DFT results

With HSE06 on r2SCAN geometries, we obtain for BAs (space group F-43m) doped with 5.7×10²⁰ cm⁻³ C occupying 1.56% of the As sublattice (periodic neutral impurities, r2SCAN lattice of the undoped host, spin-orbit coupling neglected) (remark: this method missed its lab check) an optical effective mass of holes m*_opt of 0.336 m0 and an ω_p (unscreened) of 1.53 eV. Calculations on ZnSe (F-43m) with Cu on 6.25% of the Zn sites (1.4×10²¹ cm⁻³) (periodic array of neutral dopants, at the undoped r2SCAN lattice, no spin-orbit coupling) with HSE06 on r2SCAN geometries (remark: this method missed its lab check; the mass is rough, as the band is strongly mixed) yield an optical effective mass of holes m*_opt of 0.771 m0 and an ω_p (unscreened) of 1.57 eV.